vdW-DF-C09 run on TaScSr2O6 (space group No. 123) finished: calculated minimum vertical band gap = 1.437 eV
MACE-MPA-0+D3(BJ) (machine-learned potential) run on ZrMgTe2 (space group No. 194) finished: stiffness matrix element C44 = 59.35 GPa, ν (Hill average) = 0.256, polycrystalline longitudinal sound velocity = 4.526 km s⁻¹, transverse sound velocity vt of the polycrystalline aggregate = 2.591 km s⁻¹, Debye temperature from elastic constants = 297.4 K
HSE06 run on AlAuTi (space group No. 194), -1.5% biaxial strain in the (10-10) plane finished: volume = 15.9 Å^3/atom
HSE06 run on SnAg3Pt4 (space group No. 139) (remark: doubtful: the k-mesh, or the interpolation on it, may be too coarse) finished: density of states within about 0.2 eV of the Fermi energy = 0.308 states/eV per atom
r2SCAN run on Al3Ni4MgCa2 (space group No. 115) finished: density of states within about 0.2 eV of the Fermi energy = 0.551 states/eV per atom
rVV10 run on ZrSnPt3Se10 (space group P3m1), +1.6% biaxial strain in the (0001) plane finished: volume = 24.0 Å^3/atom
r2SCAN run on CoLaSb (space group No. 109) finished: density of states within about 0.2 eV of the Fermi energy = 1.081 states/eV per atom, G_Hill = 19.21 GPa, VRH Young's modulus = 53.83 GPa, stiffness matrix element C11 = 121.9 GPa, stiffness matrix element C12 = 59.11 GPa, stiffness matrix element C13 = 83.03 GPa
DD-RSH-CAM run on ordered SnS1.5Se0.5 (space group No. 6) finished: calculated bandgap energy = 1.89 eV
r2SCAN run on ordered CsCuCdSe1.5S0.5 (space group No. 8), +2.25% uniaxial strain along [100], other dimensions held finished: calculated bandgap energy = 2.14 eV
PBEsol run on Cd5OTe4 (space group No. 119), at 2 GPa finished: volume = 28.2 Å^3/atom
PET-MAD-S 1.6 (machine-learned potential) run on Mg5Sr2Si3 (space group No. 99) finished: bulk modulus = 45 GPa
LDA run on NiCuAl2 (space group Cmme) finished: density of states within about 0.2 eV of the Fermi energy = 0.313 states/eV per atom
HSE06 run on Co4Cu3 (space group I4/mmm), -3% uniaxial strain along [100] (remark: doubtful: the cells may be in different spin or electronic states, so their differences needn't come from the stated change) finished: total magnetic moment per atom = 1.07 μ_B/atom
HSE06 run on AlZnCo2Rh2Ti2 (space group No. 74) (remark: doubtful: it includes the strain energy of another functional's geometry) finished: ΔHf = -0.68 eV per atom
PBEsol run on In3Al2Sb3As2 (space group Cm), at 1.5 GPa finished: volume = 28.7 Å^3/atom
TASK run on palmierite-type Nb2Ba3O8 finished: calculated bandgap energy = 6.13 eV